| Compound | Space group | System | Functional | Remark | Result | lab value |
|---|---|---|---|---|---|---|
| La₆RhZn₂ | No. 189 | neutral rhodium-on-zinc antisite defect, vs. pure elements, 27 atoms/cell | DFT-PBEsol | - | energy of formation -0.77 eV | - |
| PbS | P63/mmc | - | WC | - | theoretical E_gap 0.00 eV | PbS (phase not stated): band gap 0.4 eV (195 K) |
| Al₄In₄P₅Sb₃ | No. 6 | neutral vacant aluminum site (site 1 of 4), vs. pure elements, 64 atoms/cell | mBEEF | doubtful: it includes the strain energy of another functional's geometry | energy of formation 3.48 eV | - |
| AgBaF₆ (0 1 0) surface | No. 12 | 3.8 Å thick | DFT-r2SCAN | - | workfunction 7.75 eV | - |
| AgAl₃Ti₂ | No. 65 | - | DFT-HSE06 | - | theoretical E_gap 0.00 eV | - |
| OY₂ | No. 70 | - | DFT-r2SCAN | - | cell length a 6.718 Å; cell parameter along the b axis 6.719 Å; cell length c 10.72 Å; D_calc 5.319 g/cm³; average nearest-neighbor distance 2.383 Å; mean interatomic distance between oxygen and its 6 nearest neighbouring atoms 2.418 Å | - |
| In₃S₆Sb (0 1 0) surface | No. 11 | 5.8 Å thick | DFT-PBEsol | - | theoretical lowest direct band-gap energy E_dir 0.631 eV | - |
| CoNi₂ | - | (001)-oriented slab, approx. thickness 10 Å, Pt instead of the outermost Ni | DFT-HSE06 | - | theoretical E_gap 0.00 eV | - |
| Zr2WSi2 | P4/mbm | neutral W vacancy, 30-atom cell | MS-B86bl | - | N(E) within ~0.4 eV of EF 0.401 states/eV per atom | - |
| AsS₂Sc₄Si | No. 10 | neutral vacant silicon site, simulation box of 32 atoms | HISS | - | N(E) within ~0.4 eV of EF 0.258 states/eV per atom | - |
| O₈SiSrV₂ (101̄0) surface | No. 147 | 9.2 Å thick | DFT-r2SCAN | - | electron affinity (EA) 5.54 eV | - |
| Cd₂S₃Se₃Zn₄ | No. 8 | - | v2-sregTM | - | strong-absorption edge at α = 10 × 10⁴ cm⁻¹ 3.034 eV; optical reflectance for 589 nm light 22.64 %; refractive index n (λ = 589 nm) 2.794; extinction coefficient at 589 nm 0.226; refractive index n (λ = 193 nm) 1.954; extinction coefficient at 193 nm 2.119 | - |
| HfTi3C2As2 | P3m1 | (11-20) surface, 6.4 Å film | DFT-HSE06 | doubtful: it includes the strain energy of another functional's geometry | γ_surf 2.14 J/m^2 | - |
| As₂In₂ORb₂ | No. 12 | - | DFT-PBEsol | - | theoretical E_gap 0.79 eV | - |
| Al₆Nb₃Pt₆Ti | No. 25 | - | r2SCAN+D3(BJ) | - | E_form -0.67 eV/atom | - |
| CrTi2MoN4 | P3m1 | - | DFT-PBEsol | - | cell volume per atom 9.1 Å3/atom | - |